compound	symmetry	method	electron effective mass [m0]
MgGeZn2O4	Cm	DFT (PBE)	0.66